Compound; Case; Theory; Remark; Result
neutral Ne atom interacting with a neutral Fe atom in vacuum; lowest electronic state found, positive if the Fe end is positive; scalar-relativistic r2SCAN; -; "dipole moment function μ(R) at R = 0.45 Å 0.53 D; dipole moment function μ(R) at R = 0.5 Å -0.08 D; dipole moment function μ(R) at R = 0.6 Å -1.21 D; dipole moment function μ(R) at R = 0.7 Å -2.15 D; dipole moment function μ(R) at R = 0.8 Å -2.80 D; dipole moment function μ(R) at R = 0.9 Å -2.89 D"
α-cristobalite SiO2(101) terminated by 4.9 non-geminal single silanol groups per nm²; reaction O-H* + NiCp2 → O-Ni(C5H5)* + CpH (first ligand exchange), 1.63 nm² cell; RPBE//r2SCAN+rVV10; not checked against measurements; "adsorption energy prior to reaction, negative for binding 0.17 eV; reaction energy ΔE, separated reactants → separated products 0.69 eV; energy of reaction from isolated reactants to isolated products, at the best site identified 0.49 eV"
O-atom loss on electron ionization of gaseous RuOI2 (products: RuI2⁺ + O + 2 e⁻); -; ωB97M-V//ωB97X-D3(BJ); "not checked against measurements; a ground state's spin is unsure"; minimum energy thermochemically required for the reaction at 0 K 13.26 eV
gas-phase ion-pair formation e⁻ + ZnEt(tBu) → ZnEt⁻ + tBu⁺ + e⁻; -; B2GP-PLYP-D3(BJ)//ωB97X-D3(BJ); not checked against measurements; minimum energy thermochemically required for the reaction at 0 K 8.45 eV